{"compound": "MgGeNSb", "space_group": "P3m1", "method": "PBEsol", "energy of formation [eV/atom]": -0.16}
{"compound": "Mo₂Pd₂NiSi₄ (molybdenum palladium nickel silicide)", "space_group": "No. 156", "method": "MS2", "remark": "doubtful: it includes the strain energy of another functional's geometry", "energy of formation [eV/atom]": 0.10}
{"compound": "TaNbSe₅ (tantalum niobium selenide)", "space_group": "No. 107", "method": "PBE", "energy of formation [eV/atom]": -0.30}
{"compound": "In₃AlPSb₃", "space_group": "No. 160", "method": "PET-OMat-S (machine-learned potential)", "energy of formation [eV/atom]": 0.01}
{"compound": "In₃GaP₂As₂", "space_group": "No. 25", "method": "PBEsol", "energy of formation [eV/atom]": -0.22}
{"compound": "WMoO₄ (tungsten molybdenum oxide)", "space_group": "No. 65", "method": "LDA", "remark": "doubtful: it includes the strain energy of another functional's geometry", "energy of formation [eV/atom]": -2.33}
{"compound": "Cs₂AuAlI₆ (cesium gold aluminum iodide)", "space_group": "No. 123", "method": "PBE", "energy of formation [eV/atom]": -0.95}
{"compound": "BiSb₅Te₆", "space_group": "No. 156", "method": "MACE-MPA-0+D3(BJ) (machine-learned potential)", "energy of formation [eV/atom]": -0.13}
{"compound": "B₄NPAs₂", "space_group": "No. 25", "method": "PET-OMat-S (machine-learned potential)", "remark": "doubtful: it includes the strain energy of another functional's geometry", "energy of formation [eV/atom]": 0.29}
{"compound": "RuIrO₄ (ruthenium iridium oxide)", "space_group": "No. 65", "method": "r2SCAN", "energy of formation [eV/atom]": -1.09}
{"compound": "Co-Ag-Al compound CoAgAl₂", "space_group": "No. 123", "method": "rVV10", "energy of formation [eV/atom]": -0.31}
{"compound": "BaSrTi₂O₆ (barium strontium titanium oxide)", "space_group": "No. 44", "method": "RPBE", "remark": "doubtful: it includes the strain energy of another functional's geometry", "energy of formation [eV/atom]": -2.90}